First-principles data

ZrSn3Si4S2O14 (Pm) by DFT (PBE) → formation energy -2.0 eV atom⁻¹
titanium(III) oxychloride (Pmmn, no. 59), two-dimensional crystal, 1 layer thick by MACE-MPA-0 (machine-learned potential) (remark: doubtful: it includes the strain energy of another functional's geometry) → formation energy -2.5 eV atom⁻¹